We ran DFT-HSE06 on a neutral Al-on-Ir antisite in LaIr2Al3 (P6/mmm) (36-atom cell, from the pure elements) (remark: doubtful: it includes the strain energy of another functional's geometry) and found that its formation energy is 1.62 eV. When neutral V$_\text{Li}$ in B3 LiCl (54-atom simulation cell, Cl-rich chemical potentials) is calculated with DFT-PBEsol, the formation energy is 1.39 eV.